DFT results

Crystal  System  Functional  Remark  Result
5-layer stack of WS2 in AbA BcB AbA BcB CaC stacking  stacking sequence read from the bottom up, capital letters denote anions  optB86b-vdW  not checked against measurements; this method probably binds layers somewhat too strongly  interlayer binding energy E_b per interface 25.10 meV Å⁻²
antiparallel bilayer of Bi2Se3 sliding from AbCaB CbAcB to AbCaB AcBaC stacking  stacking sequence read from the bottom up, capital letters denote anions  rev-vdW-DF2  not checked against measurements; sensitive to the choice of valence shells  layer-layer binding energy 19.14 meV Å⁻²; sliding energy barrier 29.07 meV per unit cell; interlayer sliding barrier per unit area 1.958 meV Å⁻²; maximum lateral force per unit area during interlayer sliding 419 MPa
vdW trilayer of MoSe2 (AbA, bottom), WSe2 (CaC, middle) and MoSe2 (AbA, top)  bottom-up stacking notation, uppercase anions, strained into a commensurate 1×1 cell  optB86b-vdW  not checked against measurements; sensitive to the choice of valence shells  interlayer binding energy E_b per interface 24.84 meV Å⁻²
1L-HfS2 on polar 1L-CuBiP2S6  √3×√3 HfS2 on the Cu-free side of the 1×1 polar layer, rotated 30°, polar layer strained to match and polarized away from the interface  optB86b-vdW  not checked against measurements; this method probably binds layers somewhat too strongly  layer-layer binding energy 20.57 meV Å⁻²
a bilayer of WSiGeN4 (N-Ge-N-W-N-Si-N from the bottom) on MoSi2N4 sliding from AbBcBbA BcCaCcB to AbBcBbA CaAbAaC stacking  sites lettered from the bottom, anions in capitals, strained to a common lattice  rev-vdW-DF2  not checked against measurements; this method probably binds layers somewhat too strongly  interlayer binding energy (in AbBcBbA BcCaCcB stacking) 22.35 meV/Å²; sliding barrier (out of AbBcBbA BcCaCcB stacking) 14.21 meV per unit cell; sliding barrier per area (out of AbBcBbA BcCaCcB stacking) 1.910 meV/Å²; sliding barrier (out of AbBcBbA CaAbAaC stacking) 9.55 meV per unit cell
a 5-layer stack of MoSe2 in AbA BcB AbA BcB CaC stacking  sites lettered from the bottom, anions in capitals  DFT (LDA)  not checked against measurements; the LDA lacks long-range dispersion  interlayer binding energy E_b per interface 12.86 meV Å⁻²
monolayer GaS on a polar monolayer of CuGaP2Se6  √3×√3 on 1×1 cells, rotated by 30°, the polar layer strained to fit, the polar layer's dipole towards GaS, which lies on its side with the Cu  r2SCAN+rVV10  not checked against measurements  layer-layer binding energy 16.86 meV Å⁻²; distance from the top atomic plane of the lower layer to the bottom atomic plane of the upper layer 3.260 Å; out-of-plane electrostatic potential difference Δφ, vacuum above minus below 0.309 V; areal density of electrons transferred from the polar layer to GaS 2.18 ×10¹² cm⁻²
bilayer of GaSe-type GaInSe2 (Se-Ga-In-Se from the bottom) on SnSe2 sliding from AbC AccA to AbC BaaB stacking  bottom-up stacking notation, uppercase anions, strained into a commensurate 1×1 cell  r2SCAN+rVV10  not checked against measurements  interlayer binding energy (in AbC AccA stacking) 15.31 meV/Å²; sliding barrier out of AbC AccA stacking 18.51 meV per unit cell; sliding energy barrier per unit area out of AbC AccA stacking 1.447 meV Å⁻²; interlayer sliding barrier for sliding away from AbC BaaB stacking 13.83 meV per unit cell
4-layer WSe2 with AbA BcB CbC BaB stacking  stacking sequence read from the bottom up, capital letters denote anions  optB86b-vdW  not checked against measurements; sensitive to the choice of valence shells  interlayer binding energy E_b per interface 25.00 meV Å⁻²
bilayer of GaSe-type GaInTe2 (Te-Ga-In-Te from the bottom) sliding from AbbA BccB to AbbA CaaC stacking  stacking sequence read from the bottom up, capital letters denote anions  DFT (LDA)  not checked against measurements; the LDA lacks long-range dispersion  interlayer binding energy (in AbbA BccB stacking) 10.80 meV/Å²
van der Waals stack of 5 MoS2 sheets in the order AbA, BaB, AcA, BaB, AbA  stacking sequence read from the bottom up, capital letters denote anions  optB86b-vdW  not checked against measurements; this method probably binds layers somewhat too strongly  interlayer binding energy E_b per interface 25.28 meV Å⁻²
parallel bilayer of CdI2-type ZnCl2 on HfS2 sliding from AbC AbC to AbC BcA stacking  bottom-up stacking notation, uppercase anions, strained into a commensurate 1×1 cell  DFT (LDA)  not checked against measurements; the LDA lacks long-range dispersion  interlayer binding energy (AbC AbC stacking) 8.98 meV Å⁻²
bilayer of H-MoSTe (S-Mo-Te from the bottom) on H-MoSTe (Te-Mo-S from the bottom) sliding from AbA BaB to AbA CbC stacking  stacking sequence read from the bottom up, capital letters denote anions  optB86b-vdW  not checked against measurements; sensitive to the choice of valence shells  interlayer binding energy (in AbA CbC stacking) 25.51 meV/Å²; sliding energy barrier from AbA CbC stacking 20.77 meV per unit cell; sliding barrier per area (out of AbA CbC stacking) 2.151 meV/Å²; energy barrier for sliding out of AbA BaB stacking 11.84 meV per unit cell; peak interlayer shear stress (out of AbA CbC stacking) 558 MPa
SnS2-supported ZrSSe layer (S-Zr-Se bottom to top) under the AbC AcB → AbC BaC sliding transition  bottom-up stacking notation, uppercase anions, strained into a commensurate 1×1 cell  DFT (LDA)  not checked against measurements; the LDA lacks long-range dispersion  binding energy between the layers in the AbC BaC stacking 11.92 meV Å⁻²
5-layer stack of BN in Ab Ca Bc Cb Bc stacking  stacking sequence read from the bottom up, capital letters denote anions  optB86b-vdW  not checked against measurements; this method probably binds layers somewhat too strongly  interlayer binding energy E_b per interface 25.46 meV Å⁻²
GaS monolayer on a polar α-In2Se3 monolayer  2×2 top layer, 30° interlayer rotation, √3×√3 polar bottom layer strained to fit, its intrinsic dipole pointing away from GaS above its sixfold side  optB86b-vdW  not checked against measurements; sensitive to the choice of valence shells  layer-layer binding energy 15.81 meV Å⁻²; distance from the top atomic plane of the lower layer to the bottom atomic plane of the upper layer 3.340 Å